* gaseous HfCl, name: hafnium monochloride: r2SCAN-D4//ωB97X-D3(BJ) (remark: not checked against measurements; not a one-electron transition, so may not be a spectrum's first strong band) vertical electron affinity 0.62 eV
* single Ag dopant replacing a host atom 5.4 Å under the Cu(100) surface: rev-vdW-DF2 height of Ag above the clean surface's top atoms -5.31 Å, displacement of Ag from the lattice site 0.05 Å, distance from Ag to the nearest Cu 2.59 Å, Bader charge of Ag -0.19 e, largest displacement of a host atom 0.11 Å
* the reaction Ir(CH3C(O)CC(CH3)O)(CO)2* → Ir(CO)2* + CH3C(O)CC(CH3)O* on Ir(211): harmonic transition-state theory on RPBE//rev-vdW-DF2 log10 of the forward rate constant in s⁻¹ (200 °C) 9.0, log10 of the forward rate constant in s⁻¹ (300 °C) 9.6, log10 of the forward rate constant in s⁻¹ (400 °C) 10.0, log10 of the backward rate constant in s⁻¹ (300 °C, per site at unit coverages) 1.8
* free-standing (100) slab of antipolar orthorhombic (Pbca) Hf0.5Zr0.5O2 with 6 cation layers, 10.0 x 5.2 x 5.1 Å reference cell for hkl, interleaved Hf and Zr planes, top and bottom surfaces each with 2 H2O adsorbed per 27 Å² cell: r2SCAN+rVV10 (remark: the same calculation in HSE06 missed its lab check; sensitive to the arrangement of H; the k-mesh can miss a band edge) ionisation energy (from the bulk band edge, mean of both faces) 7.34 eV
* C [Fd-3m], O on C's site next to a vacancy of C, charge -2, spin 1, about Cs symmetry, nucleus: C with 4 C at 1.53 to 1.55 Å, 2.43 Å from the atom with the most spin: DD-PBE0 on HSE06 geometries isotropic ¹³C hyperfine coupling a 14.5 MHz, axial ¹³C hyperfine coupling b (A∥ = a + 2b) 1.90 MHz, net spin on the atom (in its Voronoi cell) 0.029 electrons
* t-HfO2 (110) slab in vacuum (P42/nmc, 6 cation layers), hkl for a 3.6 × 3.6 × 5.2 Å cell, ε_biax = -1.5%, bare: r2SCAN+rVV10 (remark: not checked against measurements; it may have no barrier to the lower form; only metastable; the k-mesh can miss a band edge) electron affinity (from the bulk band edge, mean of both faces) 3.30 eV
* gas-phase reaction SiHMe(OEt)2 + NH3 → SiMe(NH2)(OEt)2 + H2: ωB97M-V//PBE0-D3(BJ) (remark: not checked against measurements; the barrier from the reactants' complex may be much higher) activation enthalpy at 298 K (one step, from separated reactants) 145.8 kJ/mol, Gibbs energy of activation at 298 K and 1 bar (one step, from separated reactants) 195 kJ/mol, Gibbs energy of activation at 500 K and 1 bar (one step, from separated reactants) 228 kJ/mol, Gibbs energy of activation at 700 K and 1 bar (one step, from separated reactants) 261 kJ/mol
* process CHF2CHF(g) + e⁻ → C2HF3(g) + H⁺(g) + 2e⁻, parent molecule: 1,2,2-trifluoroethyl radical: B2GP-PLYP-D3(BJ)//ωB97X-D3(BJ) (remark: not checked against measurements) thermochemical threshold energy at 0 K 15.42 eV
* amorphous Al2O3 film surface with an areal OH density of 7.2/nm², reaction HfI4 → HfI3* + I*, lateral cell area: 1.11 nm²: HSE06-D3(BJ)//r2SCAN+rVV10 (remark: not checked against measurements; one patch of a glass that a learned potential made; other bonds change too; the slab has a lower form) reaction energy (from the separated reactants to the adsorbed products) -2.69 eV
* rutile NbO2 [P42/mnm], r2SCAN structure: GGA-PBEsol (remark: the lattice has imaginary phonons at 295 K in one or more functionals) product ρλ of resistivity and mean free path (constant mean free path, along a) 17.6 ×10⁻¹⁶ Ω m², product ρλ of resistivity and mean free path (constant mean free path, along c) 6.05 ×10⁻¹⁶ Ω m², product ρλ of resistivity and mean free path (constant mean free path, from the conductivity's mean over directions) 10.8 ×10⁻¹⁶ Ω m²
* amorphous Ta2O5 film surface with an areal OH density of 4.7/nm², reaction C4H12NOSi* + H* → C4H13NOSi at a full inhibitor layer of bis(dimethylamino)dimethylsilane (bound by SiMe2(NMe2)2 + H* → SiC4H12N* + C2H7N; 3.1 per nm²), lateral cell area: 1.27 nm²: r2SCAN+rVV10 (remark: one patch of a glass that a learned potential made; the slab has a lower form) H-O distance at the transition state (a bond that the reaction forms) 1.12 Å, O-H distance at the transition state (a bond that the reaction breaks) 1.35 Å, O-Ta distance at the transition state (a bond that the reaction breaks) 2.11 Å, lower bound on the transition state's imaginary frequency 214 cm-1, zero-point correction to the activation barrier -0.10 eV
* silica (SiO2), O recoil, α-quartz phase, one run, 15.7 eV primary knock-on atom with 2 bonds to Si, 180 atoms, T = 0 K, initial velocity along [0.1 0.09 -0.19 1] at 54° to one of its bond vectors, aimed 1.3 Å off the Si atom 1.0 Å ahead: HSE06 on r2SCAN geometries (remark: not checked against measurements) potential energy over the perfect crystal's (at the trajectory's highest frame) 13.33 eV
* clean Rh(111) surface, N atom (in C6H18HfN3; bonded to 2 C and Hf, and to Rh of the surface; one of 2 alike) of the adsorbed product of the step Hf(NMe2)4 → Hf(NMe2)3* + NMe2*, θ = 1.01 nm⁻²: r2SCAN+rVV10 (remark: the product may have lower forms) bond length N-C 1.46 Å, bond length N-Hf 2.13 Å, bond length N-Rh (to the surface) 2.23 Å, height above the adsorbate-free surface's top heavy atom 2.4 Å
* the reaction Si2H6* → 2 SiH3* on Mo(110) precovered with 10.7 F per nm², 1.12 nm² cell: rev-vdW-DF2 (remark: this method missed its lab check on clean surfaces' barriers; the layer rearranges into a higher form than its reference, and a lower one may exist; an adsorbed state may be short-lived; the layer has a lower arrangement that the search missed; only an estimate, as no saddle converged; further bonds break past the saddle) reverse activation barrier from the separately adsorbed products 3.28 eV
* vacancy of Te beside a vacancy of Te across the layer in free-standing monolayer 2H-MoTe2: HSE (remark: not checked against measurements) formation energy when neutral (from solid Te) 4.38 eV, formation energy when neutral (Mo-rich) 3.38 eV, formation energy when neutral (Te-rich) 4.38 eV
* gas-phase dissociative ionization e⁻ + MoO2Cl(OtBu) → MoO2Cl⁺ + OtBu + 2 e⁻: B2GP-PLYP-D3(BJ)//ωB97X-D3(BJ) (remark: not checked against measurements) thermochemical threshold energy at 0 K 13.68 eV
* low-density amorphous InGaZnO4 (5.24 g/cm³), O atom (bonded to 2 In and 1 Ga at 1.82 to 2.14 Å), sample 7, generated by quenching, no defect introduced: LAK on r2SCAN geometries (remark: such values missed their lab check; a learned potential made the glass) quadrupole coupling C_Q of ¹⁷O 5.43 MHz
* diamond cubic silicon [Fd-3m], Au interstitial (Au_i), defect charge of +1: HSE (remark: from a small supercell, whose images affect the defect strongly) distance from Au to Si (the 6 nearest Si) 2.44 Å
* gas-phase reaction PH2(OtBu) → PH + tBuOH: PBE0-D3(BJ) (remark: not checked against measurements) reaction enthalpy at 298 K 205.5 kJ/mol, reaction entropy at 298 K and 1 bar 156 J/(mol K)
* SnO2 (tetragonal, P42/mnm) with 4.17% P occupancy of the Sn site (1.1×10²¹ cm⁻³), neutral dopants on a regular lattice, r2SCAN cell of the dopant-free crystal, SOC off: LAK on r2SCAN geometries (remark: not checked against measurements) Fermi level above the conduction band edge (undoped host with as many electrons in jellium) 1.253 eV
* SiHCl* dissociation to SiCl* + H* over the Ru/Si-terminated CsCl-type RuSi(110) slab: rev-vdW-DF2 (remark: this method missed its lab check) activation barrier from the adsorbed reactant 0.33 eV
* 4H-silicon carbide [P63mc], Si-site Mg (Mg_Si), k configuration on the Si sublattice, M(q = +1) = 3 μ_B, M(q = 0) = 2 μ_B: DD-r2SCAN mass-weighted displacement ΔQ between the charge states (+1/0) 0.76 amu^½ Å, largest displacement of an atom between the charge states (+1/0) 0.05 Å
* cubic GaRhLi2 [F-43m], r2SCAN lattice parameters and atomic positions: LAK product ρλ of resistivity and mean free path (constant mean free path) 9.44 ×10⁻¹⁶ Ω m²
* amorphous sp²-bonded BN, reaction B-N + H2 → B-H + H-N of one molecule with one B-N bond, at one 1.46 Å bond picked as typical, with the attacked B bonded to 3 N, and the leaving N to 3 B at angles of 119° and 129° to the bond: transition-state theory on r2SCAN+rVV10 (remark: not checked against measurements; the glass is a bond-switching model; the attacked bond doesn't fully break; no tunnelling or back reaction) log10 of the prefactor in s⁻¹ (including the zero-point term, 25 °C) 9.4, log10 of the rate constant in s⁻¹ (once the molecule is beside the bond, 400 °C) -6.3, log10 of the rate per bond in s⁻¹ (in equilibrium with the gas at 1 bar, 400 °C) -8.4, log10 of the prefactor in s⁻¹ (including the zero-point term, 400 °C) 9.3, log10 of the rate constant in s⁻¹ (once the molecule is beside the bond, 900 °C) 0.1, log10 of the rate per bond in s⁻¹ (in equilibrium with the gas at 1 bar, 900 °C) -2.1